| formula | symmetry | functional | volume [Å³ per atom] |
|---|---|---|---|
| TmOCl | #166 | r²SCAN+rVV10 | 18.2 |